DFT results

| Crystal | Space group | System | Theory | Remark | Result |
|---|---|---|---|---|---|
| antipolar orthorhombic (Pbca) Hf0.5Zr0.5O2 with Lu on 6.25% of the cation sites and Ta on 6.25% of the cation sites | - | stress-free, one quasi-random Hf14Zr14Lu2Ta2O64 cell | r2SCAN+rVV10 | - | volume/cation 33.27 Å3 |
| clean Si(001)-(2×1) apart from the reaction site | - | reaction SiH2Cl* → SiHCl* + H* (decomposition of an adsorbed fragment; the group's H moves to a surface Si atom that is bonded to its site, and its Si atom bonds to a surface Si atom that is bonded to its site) at neighbouring atoms of two dimers in one row (Si-SiH2Cl and Si-Cl), 2.36 nm² cell | HSE06-D3(BJ)//r2SCAN+rVV10 | not checked against measurements; a bare dimer is flat rather than buckled in some state; a structure isn't fully relaxed; its electronic state is in doubt | energy of reaction to the product, lowest-energy site found -0.93 eV |
| In3AlAs4 | P-43m | Ta on Al's site, an ordered alloy | DD-RSH-CAM | - | max. stable charge state q 2 e; lowest stable charge state 0.00 e |
| HCl adsorbed on Ir(111) precovered with 6.8 Cl per nm² | - | 1.03 nm² cell | RPBE//rev-vdW-DF2 | the same calculation in rev-vdW-DF2 missed its lab check on clean surfaces; an adsorbed state may be short-lived | binding energy to the surface (negative if bound) 0.04 eV |
| InGaZnO4 in a low-density amorphous state at 5.24 g/cm³ | - | In atom (bonded to 5 O; to 4 O without the defect; 2.82 Å from the defect) at an O vacancy holding one H (charge +1; as H on metal; the missing O was bonded to 2 In and 2 Zn; nearest metals Zn at 1.7 Å, In at 2.3 Å, Zn at 2.4 Å, In at 2.8 Å and Zn at 4.3 Å) | r²SCAN | such values missed their lab check, which had only other elements; a learned potential made the glass; includes a lasting rearrangement of the glass; the sign means little, as η is near 1 | ¹¹⁵In quadrupole coupling C_Q (eQV_zz/h) 233 MHz; η (EFG) 0.93 |
| gas-phase dissociation Nb(NtBu)Br2 → NbBr2 + NtBu | - | - | B2GP-PLYP-D3(BJ)//ωB97X-D3(BJ) | not checked against measurements | bond dissociation energy (BDE) at 0 K 5.79 eV |
| gaseous AuBr2 | - | name: gold dibromide | r2SCAN-D4//ωB97X-D3(BJ) | not checked against measurements; includes a large, rough spin-orbit shift; a ground state's spin is unsure; the ion may have a lower form | adiabatic ionization energy (AIE) including structural rearrangement of the cation 10.76 eV |
| a 5-layer stack of WSe2 in AbA BcB CaC BcB CbC stacking | - | sites lettered from the bottom, anions in capitals | rev-vdW-DF2 | not checked against measurements | site-averaged electrostatic potential difference φ_2 − φ_1 (layers indexed bottom to top) -42.6 mV; site-averaged electrostatic potential difference φ_3 − φ_2 (layers indexed bottom to top) -51.4 mV; site-averaged electrostatic potential difference φ_4 − φ_3 (layers indexed bottom to top) 50.4 mV; site-averaged electrostatic potential difference φ_5 − φ_4 (layers indexed bottom to top) -9.2 mV |
| amorphous SiO2 with 4.1 Si-CH3 per nm² | - | etch step (*O)3Si(CH3) + HF(g) + H2O(g) → (*O)3SiF + CH4(g) + H2O(g) (HF replacing CH3, with H2O as the proton's relay), at the Si that starts bonded to O at 1.61, O at 1.64, O at 1.66 and C at 1.84 Å, whose 1.84 Å bond breaks, 1.45 nm² cell | RPBE//r2SCAN+rVV10 | r2SCAN+rVV10 missed its lab check on barriers; a lower path may exist; may include the release of crowding strain; one patch of a glass that a learned potential made; one site of one small amorphous model | Ea (from the adsorbed state) 2.17 eV; TS energy relative to isolated reactants 2.19 eV; transition-state energy relative to the adsorbed products 3.80 eV |
| Si3N4 | P63/m | β-Si3N4-type structure, in biaxial tension in (11-20), equal strains in the plane, free along its normal | r²SCAN | past the first instability in r2SCAN | tension-positive in-plane direct stress along [0001] at the highest stress reached 51.3 GPa; normal stress σ acting in the plane at 90° to [0001], at the highest point of the stress-strain curve (σ > 0 in tension) 55.5 GPa; smallest silicon–nitrogen separation at maximum stress between atoms that were neighbours at zero strain 1.75 Å; length of the longest original Si–N bond at the stress maximum 2.09 Å |
| Rh–Cl bond cleavage in adsorbed RhCl on Rh(111), leaving Rh* and Cl* | - | - | RPBE//rev-vdW-DF2 | - | barrier height from the adsorbed reactant to the transition state 0.32 eV |
| clean p(2×2)-reconstructed Ge(100) surface with asymmetric dimers | - | SiH3Cl adsorbed, 1.28 nm² cell | transition-state theory on HSE06-D3(BJ)//r2SCAN+rVV10 | not checked against measurements | Arrhenius activation energy of molecular desorption at 250 °C 0.46 eV; log10 of the rate constant for non-dissociative desorption in s⁻¹ at 150 °C 9.6; log10 of the rate constant for non-dissociative desorption in s⁻¹ at 250 °C 10.6; log10 of the rate constant for non-dissociative desorption in s⁻¹ at 350 °C 11.3; log10 of the rate constant for non-dissociative desorption in s⁻¹ at 450 °C 11.8 |